First-principles data

We ran DFT-PBEsol on the SnCuPd (001) surface in I4/mmm, No. 139 (6.8 Å slab) (remark: doubtful) and found that its DOS near E_F (about ±0.2 eV) is 0.446 states/eV per atom.